Computed values

r²SCAN run on Nb2TiGe2 (Pmc2_1) finished: volume = 16.4 Å³/atom
r²SCAN run on Ir2Ti3B2 (Cmmm) finished: net moment = 0.00 μB/atom
r2SCAN, for one domain at 0 K run on barium iodide (BaI2) (P-62m) finished: size of the longitudinal piezoelectric coefficient d along c = 0.0 pC/N
the Bethe-Salpeter equation (on r2SCAN's bands) run on CaSrI2Br2 (C2/m) finished: total oscillator strength of the first bright exciton = 0.36 per nm³, height of the lowest singlet exciton above the lowest triplet = 160.3 meV, best-polarised oscillator strength of the first bright exciton = 1.1 per nm³, binding energy of the lowest singlet exciton by the Bethe-Salpeter equation = 0.938 eV, height of the first bright exciton above the lowest singlet = 0.000 meV
HSE06 run on Tl5Se2I (I4/mcm) finished: computed least direct gap = 1.03 eV
r2SCAN+rVV10 run on NaRb2SbCl6 (I4/m) finished: net moment = 0.00 μB/atom
HSE06 run on TiK2GeSe4 (Fddd) finished: computed least direct gap = 2.58 eV
r²SCAN run on FeZrSi (Pnma) finished: spin polarisation of the current, negative for the minority spin = -39 %, lowest plasma frequency of any direction = 1.46 eV, highest plasma frequency of any direction = 1.70 eV, resistivity times mean free path = 54.6 10⁻¹⁶ Ω m², resistivity times mean free path, along the best axis = 48.0 10⁻¹⁶ Ω m², resistivity times mean free path, along the worst axis = 61.0 10⁻¹⁶ Ω m²